Computed values

Compound  Symmetry  Functional  Maximum ρλ over the transport axes [×10⁻¹⁶ Ω m²]  Transport spin polarisation [%]
Ti3Pd2In2  R-3m  r2SCAN meta-GGA  30.1  6